First-principles data

formula; case; theory; remark; binding energy to the surface (negative if bound) [eV]
EtSH adsorbed on amorphous SiO2 with 4.1 OH per nm²; adsorbed as the whole molecule, 0.69 per square nanometre; rev-vdW-DF2//r2SCAN+rVV10; "the same calculation in r2SCAN+rVV10 missed its lab check; one small patch, and a learned potential made the glass; the surface is metastable, as it has a lower form"; -0.71
Al(CH3)3 on Si(111) with every top-layer Si atom capped by one Cl; adsorbed as the whole molecule, 0.87 per square nanometre; r2SCAN+rVV10; "not checked against measurements; counts from the monomer, though the vapour can be largely dimers; at best metastable, as a reacted form is lower in r2SCAN+rVV10"; -0.38
Pt(MeCp)Me3 adsorbed on chlorinated monoclinic HfO2(-111), with 2.3 terminal Cl and 6.9 bridging Cl per nm²; adsorbed as the whole molecule, 0.76 per square nanometre; ωB97M-V//r2SCAN+rVV10; not checked against measurements; -0.72